Compound	Space group	Case	Theory	Remark	Result
adsorbate-free Si(100) with buckled Si-Si dimers in a p(2×2) arrangement	-	C atom (bonded to H, N and 2 C; one of 2 alike) of intact adsorbed SiH3(NiPr2), surface coverage 0.85 nm⁻²	HSE06 ΔSCF on r²SCAN+rVV10 geometries	not checked against measurements; at best metastable, as a reacted form is lower	core-level C 1s binding-energy shift (relative to C bonded to H, N and 2 C in gaseous SiH3(NiPr2)) -0.26 eV
gaseous AlMe2(OPh)	-	name: dimethyl(phenoxo)aluminium	PBE0-D3(BJ)//ωB97X-D3(BJ)	not checked against measurements	VIE 8.13 eV; adiabatic IP 7.68 eV; adiabatic electron affinity (EA_a) 0.37 eV; VDE (anion) 1.28 eV
Na single atom on pristine 1T-phase HfSe2 monolayer, free-standing	-	-	r²SCAN+rVV10	this method missed its lab check; may not be converged	energy at the penetration transition state, referenced to the free atom 2.31 eV; transition-state energy for passing through the sheet, relative to bulk Na 3.44 eV
non-crystalline In-Zn oxide of metal composition In:Zn = 1:2	-	O atom (bonded to 2 In and 2 Zn; 3.91 Å from the defect) at an O vacancy (charge 0; the missing O was bonded to 1 In and 3 Zn; nearest metals In at 1.3 Å, Zn at 1.7 Å, Zn at 2.4 Å, Zn at 2.6 Å and Zn at 3.5 Å)	r2SCAN	such values missed their lab check; a learned potential made the glass	¹⁷O C_Q 3.65 MHz; quadrupolar asymmetry parameter η_Q 0.40
SiO2 on Si(001) under 1.5% biaxial tension	-	Si atom (bonded to 3 O at 1.64 to 1.65 Å and 1 Si at 2.43 Å; 1.3 Å into the amorphous SiO2 from the interface) in a stack	HSE06	one small model of the interface	net charge on Si from ground-state IAO population analysis 1.49 e
the reaction W((CH3)3CN)* → W(CH3C(CH2)(CH3)N)* + H* on W(110)	-	-	r²SCAN+rVV10//rev-vdW-DF2	this method puts whole depositions too far uphill; a bond is so stretched that an adsorbate may be little more than its pieces; a ligand is bound by another atom than usual	Δ_rE for separately adsorbed species -0.30 eV
gas-phase dissociative ionization e⁻ + ZnCl2(thf) → ZnCl(thf) + Cl⁺ + 2 e⁻	-	thf: tetrahydrofuran	r²SCAN-D4//ωB97X-D3(BJ)	not checked against measurements	thermodynamic energy threshold E_thr at 0 K 17.63 eV
α-quartz O2Si	P3221	pair made of a substitutional N impurity at the O site and a substitutional Mg impurity at the Si site, charge 0, spin 1/2, about C1 symmetry, nucleus: N with 1 O at 1.34 Å, 1 Si at 1.79 Å and 1 Mg at 2.10 Å, part of the defect and with the most spin	r²SCAN on HSE06 geometries	-	¹⁴N quadrupole coupling constant e²qQ/h -6.37 MHz; net spin within the atom's Voronoi cell 0.709 electrons
the gas-phase reaction Hf(CH3O)3Cp + cyclo[CH2SiH2CH2SiH2] → Hf(CH2SiH2CH2SiH2OCH3)(CH3O)2Cp	-	second reactant: a molecular model of a carbosilane ring of two Si; surface modeled: a low-k organosilicate	PBE0-D3(BJ)//ωB97X-D3(BJ)	not checked against measurements; the new group bends back onto the metal, which a surface may not allow; the bond is only partly broken in the product	molar reaction enthalpy Δ_rH at T = 298 K -52.0 kJ mol⁻¹
amorphous In-Ga-Zn oxide (In:Ga:Zn = 2:1:1)	-	H atom (neighbours Zn at 1.80 Å (which has 4 O), Zn at 1.90 Å (4 O), In at 2.02 Å (5 O); nearest O at 2.21 and 2.33 Å) with the most spin in its sphere at interstitial H (charge 0; as H on metal; nearest metals Zn at 1.8 Å, Zn at 1.9 Å, In at 2.0 Å, Zn at 2.4 Å and Ga at 3.2 Å)	LAK on r²SCAN geometries	a learned potential made the glass; this form is never the stable one in HSE06	local s spin magnetization inside the PAW sphere 0.191 electrons
bare RuAl(110)	-	W atom (bonded to 5 Cl, and to Al of the surface) of intact adsorbed WCl5, coverage 1.00 per nm²	r²SCAN+rVV10	at best metastable, as a reacted form is lower	minimum bond distance r_min(W–Cl) 2.36 Å; longest W–Cl bond length 2.42 Å; W–Al(surf) bond length 2.56 Å; z − z(top heavy atom of the adsorbate-free surface) 2.3 Å
ferroelectric orthorhombic HfO2	-	vacancy on the Hf sublattice, charge -3, spin 1/2, about C1 symmetry, nucleus: O with 2 Hf at 2.11 to 2.12 Å and 1 O at 2.20 Å, with the most spin	DD-PBE0 on HSE06 geometries	this charge is never the stable one; the electron may be partly the host's own	isotropic ¹⁷O hyperfine constant A_iso -43.0 MHz; ¹⁷O axial hyperfine parameter b with A∥ = a + 2b -121 MHz; ¹⁷O quadrupolar coupling constant C_Q -13.2 MHz; net spin within the atom's Voronoi cell 0.794 electrons
non-crystalline In–Ga–Zn oxide with [In]:[Ga]:[Zn] = 5:1:6	-	O atom (bonded to 1 In, 1 Ga and 2 Zn; 3.51 Å from the defect) at interstitial H (charge -1; as H on metal; nearest metals Ga at 1.6 Å, Ga at 2.4 Å, Zn at 2.4 Å, Zn at 2.9 Å and In at 3.2 Å)	LAK on r²SCAN geometries	such values missed their lab check; a learned potential made the glass; usually not the lowest form at this charge	¹⁷O C_Q 1.55 MHz
F dopant at the O site of amorphous In-Zn-O with cation ratio In:Zn = 2:1	-	O site, d(O–Zn) = 1.89, 1.98 Å and d(O–In) = 2.15, 2.18 Å in the pristine structure	HSE06 (relaxed in HSE06)	a learned potential made the glass; not checked against measurements; one site in one model	reaction energy E_r for occupying the vacant O site from ½F2 (charge state going from +2 to +1, electron chemical potential at the CBM, negative if downhill) -3.27 eV
4H-SiC	P63mc	Ta on Si's site, in its lowest form at each charge	r2SCAN	not checked against measurements	relaxation volume in charge state -1 with the Fermi level at the valence band maximum 9.2 Å³; relaxation volume in charge state -1 with the Fermi level at the conduction band minimum 8.9 Å³; linear strain dependence of the formation energy under in-plane biaxial tension on (001), defect charge -1, Fermi level pinned at the valence band edge -299 meV/%; ∂E_form/∂ε for [100] uniaxial loading with free lateral relaxation, tensile strain positive, charge -1, Fermi energy at the VBM -120 meV/%
TMSCl adsorbed on the clean Cu(111) surface	-	adsorbed as the whole molecule, 1.14 per square nanometre	r²SCAN+rVV10	-	deformation energy of the substrate 0.02 eV; distortion energy of the adsorbate, E_dist,ads 0.02 eV; interaction energy of the strained adsorbate and surface in the distortion/interaction analysis -0.60 eV; nonlocal vdW term of the adsorption energy -0.40 eV
amorphous In-Zn oxide (In:Zn = 5:1)	-	O atom (bonded to 4 In; 3.32 Å from the defect) at an O vacancy (charge +2; the missing O was bonded to 1 In and 2 Zn; nearest metals In at 2.4 Å, Zn at 2.4 Å, Zn at 2.7 Å, In at 3.6 Å and In at 3.7 Å)	LAK on r²SCAN geometries	such values missed their lab check; a learned potential made the glass; the sign means little, as η is near 1	¹⁷O C_Q 2.12 MHz
an isolated pair of neutral F and Pt atoms	-	lowest electronic state found, positive if the Pt end is positive	scalar-relativistic r²SCAN	-	electric dipole moment at an internuclear distance of 0.6 Å -1.50 D; electric dipole moment at an internuclear distance of 0.7 Å -1.83 D; electric dipole moment at an internuclear distance of 0.8 Å -2.70 D; electric dipole moment at an internuclear distance of 0.9 Å -3.30 D; electric dipole moment at an internuclear distance of 1 Å -3.26 D; electric dipole moment at an internuclear distance of 1.1 Å -2.64 D
B4Ti3	Immm	-	r2SCAN	not checked against measurements	Sharvin conductance per unit area through the (001) plane 0.406 ×10¹⁵ S/m²; Sharvin conductance per unit area through the (100) plane 0.722 ×10¹⁵ S/m²; Sharvin conductance per unit area through the (010) plane 0.418 ×10¹⁵ S/m²; Sharvin conductance per unit area through the (110) plane 0.616 ×10¹⁵ S/m²; Sharvin conductance per unit area through the (101) plane 0.711 ×10¹⁵ S/m²; Sharvin conductance per unit area through the (011) plane 0.421 ×10¹⁵ S/m²
InP	-	substitutional Si impurity at the P site, charge -1, defect conc. 1E20 cm-3, w/o free-carrier scattering	PBEsol (partly with r²SCAN force constants) + T-matrix and Boltzmann transport	the same calculation in r2SCAN missed its lab check on dopants that give free carriers; the defect's scattering is probably a little low; the change in the bonds probably reaches beyond the atoms calculated	phonon thermal conductivity at 200 K 60.0 W m-1 K-1; phonon thermal conductivity at 400 K 27.5 W m-1 K-1; phonon thermal conductivity at 600 K 16.3 W m-1 K-1
C at the CSL interface of Ir(111) with two graphene layers	-	most stable site, one solute atom per 0.83 nm², matched at 13:16 surface cells, rotated by 13.9°, graphene strained by -0.5% and -0.5%	r²SCAN+rVV10	an idealized interface, with no sites tried inside the graphene	minimum C-Ir distance from the solute 1.92 Å; d_min(C-C) at the solute 2.62 Å; atoms-in-molecules (AIM) charge of the C solute atom -0.50 e; Hirshfeld magnetic moment of the C solute 0.00 Bohr magnetons; Voronoi atomic volume of segregated C 13.4 Å³
0.463 at.% Ga-substituted Ge (Fd-3m, impurity density 2.0×10²⁰ cm⁻³)	-	neutral dopants in a periodic supercell, undoped r2SCAN lattice parameters, without SOC, CBM taken at L	r2SCAN	not checked against measurements	E_c(Γ) − E_CBM in the undoped host -0.061 eV; doping-induced shift of the Γ valley relative to the conduction band edge 0.006 eV; energy of the conduction-band valley 0.81 of the way from the zone centre to X in the undoped crystal, measured from the conduction-band edge 0.346 eV; (E_Δ − E_c)_doped − (E_Δ − E_c)_undoped for the conduction valley at k = 0.81 ΓX -0.004 eV
Fe at the Σ9 (114)[1-10] symmetric tilt grain boundary in bcc Mo	-	one solute atom per 0.84 nm²	RPBE	only its sign in r2SCAN was checked against measurements	ΔW_sep per solute atom (Rice-Wang), solute at the most stable site of either fracture surface, negative for embrittlement 0.12 eV
hydrogenated amorphous SiC with 42 atomic percent hydrogen (simulated as Si40C44H60)	-	one N2 molecule, saddle point at one simulation cell's bottleneck, Si9C9 ring, centered 1.51 Å from the closest atom of the pristine glass, closest contact N···H = 1.86 Å	r²SCAN+rVV10	the glass is a bond-switching model; the top is approximate, as no saddle converged	sum of the net Bader charges of the molecule's atoms -0.11 e; separation of the bonded atoms in the molecule 1.116 Å; maximum atomic displacement of the glass 1.18 Å; E_strain (glass) 1.15 eV